formula; space group; functional; result
Fe2TiSn; P4/mmm, tetragonal; r²SCAN; "bare plasma frequency ω_pl 4.33 eV; rms band velocity at the Fermi level 4.53 ×10⁵ m/s; resistivity–mean free path product (ρλ) 13.3 ×10⁻¹⁶ Ω m²; minimum unscreened plasma frequency 3.64 eV; largest intraband plasma frequency 5.46 eV; figure of merit ρλ along the optimal transport axis 9.93 ×10⁻¹⁶ Ω m²"
ZrTi2GaC; P4/mmm, tetragonal; r²SCAN; "bare plasma frequency ω_pl 3.00 eV; rms band velocity at the Fermi level 3.51 ×10⁵ m/s; resistivity–mean free path product (ρλ) 20.0 ×10⁻¹⁶ Ω m²; minimum unscreened plasma frequency 3.00 eV; largest intraband plasma frequency 3.01 eV; figure of merit ρλ along the optimal transport axis 19.5 ×10⁻¹⁶ Ω m²"
CaLa3; R-3m, rhombohedral; r²SCAN; "bare plasma frequency ω_pl 2.51 eV; rms band velocity at the Fermi level 2.47 ×10⁵ m/s; resistivity–mean free path product (ρλ) 21.2 ×10⁻¹⁶ Ω m²; minimum unscreened plasma frequency 2.43 eV; largest intraband plasma frequency 2.55 eV; figure of merit ρλ along the optimal transport axis 20.0 ×10⁻¹⁶ Ω m²"
Zr3Ru2Rh; P4/mmm, tetragonal; r²SCAN; "bare plasma frequency ω_pl 4.42 eV; rms band velocity at the Fermi level 5.27 ×10⁵ m/s; resistivity–mean free path product (ρλ) 14.2 ×10⁻¹⁶ Ω m²; minimum unscreened plasma frequency 4.33 eV; largest intraband plasma frequency 4.46 eV; figure of merit ρλ along the optimal transport axis 14.0 ×10⁻¹⁶ Ω m²"
ScHfIr6; P4/mmm, tetragonal; r²SCAN; "bare plasma frequency ω_pl 5.73 eV; rms band velocity at the Fermi level 4.29 ×10⁵ m/s; resistivity–mean free path product (ρλ) 7.49 ×10⁻¹⁶ Ω m²; minimum unscreened plasma frequency 5.70 eV; largest intraband plasma frequency 5.79 eV; figure of merit ρλ along the optimal transport axis 7.12 ×10⁻¹⁶ Ω m²"
Sr2PdRhN2; Pmmm, orthorhombic; r²SCAN; "bare plasma frequency ω_pl 4.73 eV; rms band velocity at the Fermi level 6.62 ×10⁵ m/s; resistivity–mean free path product (ρλ) 15.0 ×10⁻¹⁶ Ω m²; minimum unscreened plasma frequency 1.30 eV; largest intraband plasma frequency 6.11 eV; figure of merit ρλ along the optimal transport axis 10.1 ×10⁻¹⁶ Ω m²"
WFeP8; P-31c, trigonal; r²SCAN; "bare plasma frequency ω_pl 1.38 eV; rms band velocity at the Fermi level 2.33 ×10⁵ m/s; resistivity–mean free path product (ρλ) 81.8 ×10⁻¹⁶ Ω m²; minimum unscreened plasma frequency 1.33 eV; largest intraband plasma frequency 1.41 eV; figure of merit ρλ along the optimal transport axis 77.3 ×10⁻¹⁶ Ω m²"
Pd2Pt3Ag; P4/mmm; r²SCAN; "bare plasma frequency ω_pl 6.02 eV; rms band velocity at the Fermi level 4.37 ×10⁵ m/s; resistivity–mean free path product (ρλ) 7.61 ×10⁻¹⁶ Ω m²; minimum unscreened plasma frequency 4.79 eV; largest intraband plasma frequency 6.55 eV; figure of merit ρλ along the optimal transport axis 6.36 ×10⁻¹⁶ Ω m²"
BaTaO3; Pm-3m; r²SCAN; "bare plasma frequency ω_pl 4.89 eV; rms band velocity at the Fermi level 7.36 ×10⁵ m/s; resistivity–mean free path product (ρλ) 15.1 ×10⁻¹⁶ Ω m²"
HoCo4B4; P42/nmc, tetragonal; r²SCAN; "bare plasma frequency ω_pl 2.11 eV; rms band velocity at the Fermi level 2.15 ×10⁵ m/s; resistivity–mean free path product (ρλ) 27.0 ×10⁻¹⁶ Ω m²; minimum unscreened plasma frequency 1.37 eV; largest intraband plasma frequency 2.40 eV; figure of merit ρλ along the optimal transport axis 22.0 ×10⁻¹⁶ Ω m²"
Ba2PtZn3Ge4; P-4m2, tetragonal; r²SCAN; "bare plasma frequency ω_pl 4.42 eV; rms band velocity at the Fermi level 7.12 ×10⁵ m/s; resistivity–mean free path product (ρλ) 19.3 ×10⁻¹⁶ Ω m²; minimum unscreened plasma frequency 2.68 eV; largest intraband plasma frequency 5.07 eV; figure of merit ρλ along the optimal transport axis 14.6 ×10⁻¹⁶ Ω m²"
Y2MgRu3; P63/mmc, hexagonal; r²SCAN; "bare plasma frequency ω_pl 3.97 eV; rms band velocity at the Fermi level 3.81 ×10⁵ m/s; resistivity–mean free path product (ρλ) 12.8 ×10⁻¹⁶ Ω m²; minimum unscreened plasma frequency 2.92 eV; largest intraband plasma frequency 4.40 eV; figure of merit ρλ along the optimal transport axis 10.7 ×10⁻¹⁶ Ω m²"
SrCu4As2; R-3m, rhombohedral; r²SCAN; "bare plasma frequency ω_pl 2.85 eV; rms band velocity at the Fermi level 5.02 ×10⁵ m/s; resistivity–mean free path product (ρλ) 32.6 ×10⁻¹⁶ Ω m²; minimum unscreened plasma frequency 2.64 eV; largest intraband plasma frequency 2.96 eV; figure of merit ρλ along the optimal transport axis 30.2 ×10⁻¹⁶ Ω m²"
NbPd4Cu5; P-1, triclinic; r²SCAN; "bare plasma frequency ω_pl 3.46 eV; rms band velocity at the Fermi level 3.63 ×10⁵ m/s; resistivity–mean free path product (ρλ) 16.2 ×10⁻¹⁶ Ω m²; minimum unscreened plasma frequency 2.96 eV; largest intraband plasma frequency 4.08 eV; figure of merit ρλ along the optimal transport axis 11.9 ×10⁻¹⁶ Ω m²"
Sr2Pd5Sn3; Ibam; r²SCAN; "bare plasma frequency ω_pl 2.97 eV; rms band velocity at the Fermi level 4.32 ×10⁵ m/s; resistivity–mean free path product (ρλ) 26.2 ×10⁻¹⁶ Ω m²; minimum unscreened plasma frequency 2.53 eV; largest intraband plasma frequency 3.30 eV; figure of merit ρλ along the optimal transport axis 23.1 ×10⁻¹⁶ Ω m²"
Y5Rh; C2/m; r²SCAN; "bare plasma frequency ω_pl 2.22 eV; rms band velocity at the Fermi level 2.72 ×10⁵ m/s; resistivity–mean free path product (ρλ) 28.9 ×10⁻¹⁶ Ω m²; minimum unscreened plasma frequency 1.72 eV; largest intraband plasma frequency 2.84 eV; figure of merit ρλ along the optimal transport axis 19.0 ×10⁻¹⁶ Ω m²"
CaIrIn; Pnma, orthorhombic; r²SCAN; "bare plasma frequency ω_pl 4.19 eV; rms band velocity at the Fermi level 5.63 ×10⁵ m/s; resistivity–mean free path product (ρλ) 17.1 ×10⁻¹⁶ Ω m²; minimum unscreened plasma frequency 3.86 eV; largest intraband plasma frequency 4.43 eV; figure of merit ρλ along the optimal transport axis 14.6 ×10⁻¹⁶ Ω m²"
Pt5TlAs; P4/mmm, tetragonal; r²SCAN; "bare plasma frequency ω_pl 2.92 eV; rms band velocity at the Fermi level 5.69 ×10⁵ m/s; resistivity–mean free path product (ρλ) 37.8 ×10⁻¹⁶ Ω m²; minimum unscreened plasma frequency 2.76 eV; largest intraband plasma frequency 3.23 eV; figure of merit ρλ along the optimal transport axis 30.0 ×10⁻¹⁶ Ω m²"
ThV2Al20; Fd-3m; r²SCAN; "bare plasma frequency ω_pl 2.93 eV; rms band velocity at the Fermi level 3.85 ×10⁵ m/s; resistivity–mean free path product (ρλ) 24.9 ×10⁻¹⁶ Ω m²"
AgPdSe4; P2/c, monoclinic; r²SCAN; "bare plasma frequency ω_pl 2.50 eV; rms band velocity at the Fermi level 2.69 ×10⁵ m/s; resistivity–mean free path product (ρλ) 23.8 ×10⁻¹⁶ Ω m²; minimum unscreened plasma frequency 2.18 eV; largest intraband plasma frequency 2.81 eV; figure of merit ρλ along the optimal transport axis 20.7 ×10⁻¹⁶ Ω m²"
UMo13P9; P-6m2, hexagonal; r²SCAN; "bare plasma frequency ω_pl 2.23 eV; rms band velocity at the Fermi level 2.56 ×10⁵ m/s; resistivity–mean free path product (ρλ) 27.6 ×10⁻¹⁶ Ω m²; minimum unscreened plasma frequency 1.69 eV; largest intraband plasma frequency 3.03 eV; figure of merit ρλ along the optimal transport axis 14.9 ×10⁻¹⁶ Ω m²"
α-Ti2Se; -; r²SCAN; "bare plasma frequency ω_pl 1.44 eV; rms band velocity at the Fermi level 1.43 ×10⁵ m/s; resistivity–mean free path product (ρλ) 37.7 ×10⁻¹⁶ Ω m²; minimum unscreened plasma frequency 1.20 eV; largest intraband plasma frequency 1.76 eV; figure of merit ρλ along the optimal transport axis 24.9 ×10⁻¹⁶ Ω m²"
CoNi6Cu2; P-6m2; r²SCAN; "bare plasma frequency ω_pl 6.37 eV; rms band velocity at the Fermi level 4.33 ×10⁵ m/s; resistivity–mean free path product (ρλ) 6.76 ×10⁻¹⁶ Ω m²; minimum unscreened plasma frequency 5.05 eV; largest intraband plasma frequency 6.93 eV; figure of merit ρλ along the optimal transport axis 5.35 ×10⁻¹⁶ Ω m²"
ZrRh5Zn2; I4/mmm; r²SCAN; "bare plasma frequency ω_pl 4.09 eV; rms band velocity at the Fermi level 4.40 ×10⁵ m/s; resistivity–mean free path product (ρλ) 13.9 ×10⁻¹⁶ Ω m²; minimum unscreened plasma frequency 3.60 eV; largest intraband plasma frequency 4.31 eV; figure of merit ρλ along the optimal transport axis 13.1 ×10⁻¹⁶ Ω m²"